First-principles data

[r²SCAN] FeNbNi2 in I4/mmm: zz component of the Nb electric-field-gradient tensor in its principal axis system = 1.61 ×10²¹ V/m², η of the EFG at Nb = 0.00, Nb quadrupolar coupling magnitude = 12.5 MHz, highest NQR transition frequency for Nb = 2.08 MHz, zz component of the Fe electric-field-gradient tensor in its principal axis system = 2.07 ×10²¹ V/m², η of the EFG at Fe = 0.00
[r²SCAN] Ga6HfNb in P4/mmm: σ_abs/V for a small spherical nanoparticle in water at λ = 400–700 nm = 6.2 μm²/μm³, σ_abs/V for a small spherical nanoparticle in water at λ = 700–1350 nm = 3.2 μm²/μm³
[r²SCAN] F2Mg in Pbcn: hole eff. mass (a direction) = 4.0 mₑ, m*_h,b = 12 mₑ, effective mass of holes in the c direction = 14 mₑ
[r²SCAN] Nb2CoRh in P4/mmm (remark: metallic, and in good metals electrons carry most of the heat): ratio of bulk modulus to shear modulus = 3.27, longitudinal sound velocity = 5.47 km s⁻¹, shear-wave speed c_s = 2.55 km s⁻¹, average sound speed v_avg = 2.87 km s⁻¹, Θ_D = 346 K, minimum lattice thermal conductivity κ_min = 0.97 W/mK
[r²SCAN] LaYAu in P4/nmm: reflectivity at 450 nm = 50 %, reflectivity at 550 nm = 58 %, reflectivity at 633 nm = 59 %, reflectivity at 650 nm = 58 %
[r²SCAN+U] La2O10Ti3V in C222: degree of transport spin polarisation = 99 %
[r²SCAN+rVV10] GeP2Rb2 in Ibam: shortest Ge–P bond length = 2.36 angstrom, shortest Rb–P bond length = 3.47 angstrom
[r²SCAN+U] Cd2CrGa3O8 in R-3m: shortest Ga–O bond length = 2.01 angstrom, shortest Cr–O bond length = 2.02 angstrom, shortest Cd–O bond length = 2.14 angstrom
[r²SCAN] CsH2ClF8 in P-1: shortest H–F bond length = 0.94 angstrom, shortest Cl–F bond length = 1.77 angstrom, shortest Cs–F bond length = 3.05 angstrom
[r²SCAN] Fe2Ir in Cmcm: bulk modulus = 221 GPa
[r²SCAN] La2Ni3OsSi4 in P-4m2: calculated band gap including spin-orbit coupling = 0.00 eV
[r²SCAN] CmZnPO in R-3m: electron DOS mass m_de = 0.64 mₑ, effective DOS N_c (T = 300 K) = 1.3e+19 cm^-3, energy separation to the next conduction band of the same spin = 0.29 eV, hole effective mass m_p* = 0.60 mₑ, hole density-of-states effective mass = 1.3 mₑ, effective density of states for holes at T = 300 K = 3.9e+19 cm^-3
[r²SCAN+U] B2Ba2O6V in C2/m: average Bader volume of Ba = 21.9 Å^3, average Bader volume of V = 10.2 Å^3, average Bader volume of B = 1.6 Å^3, average Bader volume of O = 13.9 Å^3
[r²SCAN] N6Ta3Y in P21/m: m_e*[010] = 0.43 mₑ, electron eff. mass (12° off the (100) normal) = 0.49 mₑ, electron effective mass along a direction 12° from [001] = 3.6 mₑ
[r²SCAN] Ba5InZn2 in I4/mcm: bulk modulus = 18 GPa
[r²SCAN+rVV10] C11H20N2O3 in P1: m*_h,b = 2.2 mₑ, hole effective mass at 5° from the normal to the bc plane = 40 mₑ